At the r2SCAN-L level, the (101) Ti5RhPd4 surface (space group P4/mmm, no. 123) (8.4 Å film) shows a DOS within ~0.2 eV of EF of 1.210 states/eV per atom.

According to HSE06, Au4In2Sb (space group R-3m, no. 166) has a DOS within ~0.2 eV of EF of 0.338 states/eV per atom.

According to HSE12s, Ti6Rh7Al16 (space group Fm-3m, no. 225) has a DOS within ~0.4 eV of EF of 0.441 states/eV per atom.

At the PBEsol level, the (110) surface of CeN (space group Fm-3m) (3.5 Å film) (remark: doubtful: two programs disagree under PBEsol) shows a DOS within ~0.2 eV of EF of 5.087 states/eV per atom.

According to PBEsol, a N_i^{×} center in YSc5S6 (space group C2/m, no. 12) (36-atom cell, from the pure elements) has a formation enthalpy of 0.36 eV.

At the N12 level, a Ca_Sr center (site 2 of 2) in Sr2ZnAl3 (space group Cm, no. 8) (1 in 8) (remark: doubtful: it includes the strain energy of another functional's geometry) shows an energy of substitution of -0.15 eV.

According to PBEsol+DMFT, the (010) Ru3CoNi2 surface (space group Cm, no. 8) (3.9 Å film) has a largest long-lived d-shell local moment in the paramagnetic state of 1.316 μ_B, a maximum equal-time d-shell moment of 1.802 μ_B and a QP mass enhancement of 2.114.

At the PBEsol level, an O_i^{×} center in Fr2NaFeCl6 (space group Fm-3m, no. 225) (30-atom cell) shows a total spin moment ms of the cell of 17 μ_B and a highest spin magnetic moment among all atomic sites of 3.894 μ_B.

At the rev-vdW-DF2 level, CaPtSi (space group P213) shows a computed bandgap energy of 0.00 eV.

According to MS-B86bl, Ga2GeO5 (space group Pnnm, no. 58) (remark: doubtful: it includes the strain energy of another functional's geometry) has a formation energy of -1.68 eV atom⁻¹.

According to rVV10, Bi substituting for Se (site 2 of 3) in Ta2PdSe6 (space group C2/m) (1 in 18) has a DOS within ~0.4 eV of EF of 0.311 states/eV per atom.

According to PBEsol, the (010) surface of Y3Co2Sn3 (space group C2/m) (10.8 Å film) has a DOS within ~0.2 eV of EF of 0.922 states/eV per atom.

According to r2SCAN, a V_Gd^{×} center in GdAlO3 (space group Imma, no. 74) (40-atom cell, from the pure elements) (remark: doubtful) has a formation enthalpy of 13.22 eV.

According to WC, ordered Ta0.5Nb0.5As0.125P0.875 (space group Cm, no. 8) has a DOS within ~0.4 eV of EF of 0.226 states/eV per atom.

At the HSE06 level, a V_Mn^{×} center in Mn2Zn5Ga (space group Pbam, no. 55) (32-atom cell, from the pure elements) (remark: doubtful: it includes the strain energy of another functional's geometry) shows a formation enthalpy of 0.59 eV.

According to r2SCAN-L, Ru2Pt2NiAl5 (space group P4/mmm) has a DOS within ~0.4 eV of EF of 0.395 states/eV per atom.

According to PBEsol, NaLiMgCoF6 (space group R3) has an incompressibility of 75 GPa.

According to PBEsol+DMFT, a Ni_Cr center in CrPt2Pd (space group P4/mmm, no. 123) (1 in 8) has a largest long-lived d-shell local moment in the paramagnetic state of 3.744 μ_B and a maximum equal-time d-shell moment of 3.939 μ_B.

At the r2SCAN level, the (100) TiPtSi2 surface (space group Pmn21, no. 31) (6.0 Å film) shows an average nearest-neighbour interatomic distance of 2.489 Å, a z_max − z_min of the slab's atomic positions of 4.264 Å and a shortest interatomic distance d_min of 2.432 Å.

According to r2SCAN, a Ga_Si center (site 2 of 5) in GeSi5 (space group P-6m2, no. 187) (1 in 40) (remark: doubtful: the moment doesn't fit the electron count, so bands are partly filled on this k-mesh) has a total spin moment ms of the cell of 0.556 μ_B and a highest spin magnetic moment among all atomic sites of 0.047 μ_B.

At the r2SCAN level, the (10-11) PdCu2Sn4 surface (space group R-3m, no. 166) (11.0 Å film) shows a vacuum work function of 4.39 eV.

According to r2SCAN, the (11-20) NiAgCu2 surface (space group R3m, no. 160) (7.9 Å film) has an E_surf of 1.43 J/m^2.

According to LDA, ZnTe (space group R-3m, no. 166) has a directional harmonic mean hole mass ⟨1/mh*⟩⁻¹ of 0.404 m0. When ZnTe (zincblende, F-43m) is measured, the hole mass is 0.68 m_e (300 K).

According to PBEsol, half-Heusler HfIrAs has a computed bandgap energy of 0.00 eV.

According to r2SCAN, the (110) Nb2MoZn surface (space group P4/mmm, no. 123) (6.9 Å film) has an average nearest-neighbour interatomic distance of 2.707 Å, a z_max − z_min of the slab's atomic positions of 4.845 Å and a shortest interatomic distance d_min of 2.646 Å.

According to PBEsol, a 2D sheet of NbSe2I2 has an ionization potential of 5.13 eV.

At the r2SCAN level, the (100) SrIrCoSi2 surface (space group I-4m2, no. 119) (6.0 Å film) shows a vacuum work function of 3.77 eV.

According to PBEsol, a Cu_Ge center in β-Ge3N4 (space group P63/m, no. 176) (1 in 18) has a computed widest DOS gap near the Fermi level EF of 1.502 eV and a computed energy separation between the highest filled and lowest empty states of 0.000 eV.

At the PET-MAD-S 1.6 (machine-learned potential) level, As substituting for Si (site 2 of 3) in CoSi4 (space group P3121) (1 in 24) shows an energy of substitution of 0.30 eV.

According to PBEsol, a Zr_Ca center in ordered Ba0.5Ca0.5Au (space group P4/mmm, no. 123) (1 in 8) has a DOS within ~0.4 eV of EF of 0.678 states/eV per atom.

According to r2SCAN, Zr substituting for Ti (site 1 of 2) in hexagonal BaTiO3 (space group P63/mmc) (1 in 6) has an energy of substitution of -0.92 eV.

According to HSE06, the (010) surface of AgHgSI (space group P212121) (3.8 Å film) has an ionization potential of 6.37 eV.